DFT results

- GaKS₄Sn (I4̄, #82): vdW-DF-cx hole effective mass m_h* harmonically averaged over directions 1.221 m₀